(110) orthorhombic FeCoPd$_{2}$ surface in Pmmm, 8.7 Å film | DFT-LDA (remark: doubtful: it includes the strain energy of another functional's geometry) | surface energy γ 2.05 J/m^2
trigonal ordered Ga$_{2.5}$Al$_{0.5}$N$_{2}$P in P3m1, substitutional O impurity at the N site (O$_{N}$) (site 4 of 4), 25% O | GGA-PBE | cell parameter a 3.475 Å | length of lattice vector c 17.00 Å | average distance from the impurity site to the 4 nearest atoms 2.080 Å | change in average atomic volume 3.422 %
(111) antifluorite potassium sulfide surface, 16.6 Å film | DFT-LDA | mean distance to the closest neighbouring atom 3.106 Å | separation of the film's two opposite outermost atomic planes 14.55 Å | minimum atomic pair distance r$_{min}$ 3.100 Å
orthorhombic TiTaNbAl$_{9}$ in Fmm2, neutral vacancy on the Al sublattice (V$_{Al}$) (next to 8 Al, 1 Nb, 2 Ta and 1 Ti), 36-atom cell, from the pure elements | r2SCAN meta-GGA | energy of formation 2.45 eV
(110) B3 aluminum antimonide surface, 6.5 Å film | MACE-MPA-0+D3(BJ) (machine-learned potential) | surface energy γ 0.69 J/m^2
trigonal ordered Mg$_{0.5}$Zn$_{0.5}$Se in P3m1 | GGA-PBEsol | mean clamped-ion dielectric constant 5.981 | orientationally averaged refractive index in the long-wavelength limit 2.446
monoclinic ordered W$_{0.75}$Mo$_{0.25}$S$_{1.5}$Se$_{0.5}$ in Cm, neutral vacancy on the S sublattice (V$_{S}$) (site 5 of 6), 36-atom cell, from the pure elements | PET-OMAD-S+D3(BJ) (machine-learned potential) | energy of formation 3.52 eV
CaMg2 in P63/mmc, neutral Mg-on-Ca antisite, 36-atom cell | WC | density of states within about 0.4 eV of the Fermi energy 0.642 states/eV per atom